Simulation summary

NiCu₂ in I4/mmm, tetragonal; LDA; near-Fermi-level density of states (DOS, window half-width ≈ 0.2 eV): 0.637 states/eV per atom; Fermi velocity averaged over the Fermi surface: 4.598 10⁵ m/s